ωB97M-V//PBE0-D3(BJ) run on the gas-phase reaction HfBr4 + H2O → HfBr3(OH) + HBr (remark: not checked against measurements; the barrier from the reactants' complex may be much higher) finished: HTS − ΣH(separated reactants) at 298 K, one step = 16.5 kJ/mol, one-step free-energy barrier at T = 298 K and p = 1 bar, measured from the isolated reactants = 55 kJ/mol, one-step free-energy barrier at T = 500 K and p = 1 bar, measured from the isolated reactants = 82 kJ/mol, one-step free-energy barrier at T = 700 K and p = 1 bar, measured from the isolated reactants = 108 kJ/mol
rev-vdW-DF2 run on elementary step CH3C(CH3)C(CH3)CH3* + * → CH3C(CH2)C(CH3)CH3* + H* on RuAl(100) with Al termination finished: breaking C-H bond distance at the TS = 1.67 Å, modulus of the imaginary harmonic frequency of the transition structure on a rigid slab = 731 cm⁻¹, net Bader charge of the adsorbate at the transition state = -1.51 e, zero-point energy contribution to the forward activation barrier = -0.13 eV
ωB97M-V//ωB97X-D3(BJ) run on gas-phase dissociation Zr(MeCp)Me → ZrMe + MeCp (remark: not checked against measurements; a ground state's spin is unsure) finished: dissociation energy at 0 K = 4.43 eV
hybrid DFT (HSE06) run on 3R-molybdenum disulfide, point defect Ru_{Mo} (remark: less sure for a partly filled d or f shell; a lower state may be missing) finished: (0/-) CTL above the VBM = 1.08 eV, (0/-) CTL below the CBM = 0.26 eV